isolated neutral In–Ta diatomic system, pair energy minus the sum of the isolated-atom energies, lowest state found
functional: scalar-relativistic Hartree-Fock
remark: not checked against measurements
interatomic potential energy U(r) at r = 0.9 Å: 431.5 eV
interatomic potential energy U(r) at r = 1 Å: 271.7 eV

isolated neutral Co–Xe diatomic system, pair energy minus the sum of the isolated-atom energies, lowest state found
functional: scalar-relativistic r2SCAN
remark: not checked against measurements; r2SCAN's free Co atom has a configuration that isn't the lowest in CCSD(T)
interatomic potential energy U(r) at r = 1 Å: 158.2 eV
interatomic potential energy U(r) at r = 1.1 Å: 99.77 eV
interatomic potential energy U(r) at r = 1.2 Å: 65.15 eV
interatomic potential energy U(r) at r = 1.3 Å: 42.58 eV
interatomic potential energy U(r) at r = 1.4 Å: 27.81 eV
interatomic potential energy U(r) at r = 1.5 Å: 18.07 eV

isolated neutral Cl–Lu diatomic system, pair energy minus the sum of the isolated-atom energies, lowest state found
functional: scalar-relativistic MP2
remark: not checked against measurements; less sure, as one determinant describes the pair poorly
interatomic potential energy U(r) at r = 1 Å: 125.2 eV
interatomic potential energy U(r) at r = 1.1 Å: 80.71 eV

isolated neutral Co–Tl diatomic system, pair energy minus the sum of the isolated-atom energies, lowest state found
functional: scalar-relativistic CCSD(T)
remark: not checked against measurements
interatomic potential energy U(r) at r = 0.8 Å: 469.4 eV
interatomic potential energy U(r) at r = 0.9 Å: 289.7 eV

isolated neutral In–Xe diatomic system, pair energy minus the sum of the isolated-atom energies, lowest state found
functional: scalar-relativistic CCSD(T)
remark: not checked against measurements
interatomic potential energy U(r) at r = 3.25 Å: 0.100 eV
interatomic potential energy U(r) at r = 3.5 Å: 0.009 eV

isolated neutral S–Ba diatomic system, pair energy minus the sum of the isolated-atom energies, lowest state found
functional: scalar-relativistic PBE0
remark: not checked against measurements
interatomic potential energy U(r) at r = 1.2 Å: 77.85 eV
interatomic potential energy U(r) at r = 1.3 Å: 51.87 eV
interatomic potential energy U(r) at r = 1.4 Å: 33.93 eV
interatomic potential energy U(r) at r = 1.5 Å: 21.71 eV
interatomic potential energy U(r) at r = 1.6 Å: 13.41 eV
interatomic potential energy U(r) at r = 1.8 Å: 3.510 eV

an isolated pair of neutral Ge and Re atoms, lowest electronic state found, relative to the separate atoms
functional: scalar-relativistic MP2
remark: not checked against measurements; lacks spin-orbit coupling, which matters here
interatomic potential energy U(r) at r = 1 Å: 178.1 eV
interatomic potential energy U(r) at r = 1.1 Å: 112.0 eV
interatomic potential energy U(r) at r = 1.2 Å: 71.26 eV
interatomic potential energy U(r) at r = 1.4 Å: 28.32 eV
interatomic potential energy U(r) at r = 1.6 Å: 9.328 eV
interatomic potential energy U(r) at r = 1.8 Å: 1.519 eV

isolated neutral Si–Ni diatomic system, pair energy minus the sum of the isolated-atom energies, lowest state found
functional: scalar-relativistic LDA
remark: not checked against measurements
interatomic potential energy U(r) at r = 1.8 Å: -4.461 eV

isolated neutral Ge–Cs diatomic system, pair energy minus the sum of the isolated-atom energies, lowest state found
functional: scalar-relativistic MP2
remark: not checked against measurements
interatomic potential energy U(r) at r = 0.7 Å: 847.5 eV
interatomic potential energy U(r) at r = 0.8 Å: 514.3 eV
interatomic potential energy U(r) at r = 0.9 Å: 318.0 eV
interatomic potential energy U(r) at r = 1 Å: 204.2 eV
interatomic potential energy U(r) at r = 1.1 Å: 136.0 eV
interatomic potential energy U(r) at r = 1.2 Å: 92.83 eV

an isolated pair of neutral Ga and Sb atoms, lowest electronic state found, relative to the separate atoms
functional: scalar-relativistic Hartree-Fock
remark: not checked against measurements
interatomic potential energy U(r) at r = 0.7 Å: 757.0 eV
interatomic potential energy U(r) at r = 0.8 Å: 467.1 eV
interatomic potential energy U(r) at r = 0.9 Å: 285.8 eV
interatomic potential energy U(r) at r = 1 Å: 175.4 eV
interatomic potential energy U(r) at r = 1.1 Å: 109.6 eV
interatomic potential energy U(r) at r = 1.2 Å: 70.21 eV

isolated neutral I–Re diatomic system, pair energy minus the sum of the isolated-atom energies, lowest state found
functional: scalar-relativistic Hartree-Fock
remark: not checked against measurements; lacks spin-orbit coupling, which matters here
interatomic potential energy U(r) at r = 2 Å: 4.738 eV
interatomic potential energy U(r) at r = 2.2 Å: 0.641 eV
interatomic potential energy U(r) at r = 2.4 Å: -1.247 eV

isolated neutral B–Y diatomic system, pair energy minus the sum of the isolated-atom energies, lowest state found
functional: scalar-relativistic MP2
remark: not checked against measurements
interatomic potential energy U(r) at r = 1.5 Å: 2.741 eV
interatomic potential energy U(r) at r = 1.6 Å: 1.106 eV
interatomic potential energy U(r) at r = 1.8 Å: -0.629 eV
interatomic potential energy U(r) at r = 2 Å: -1.899 eV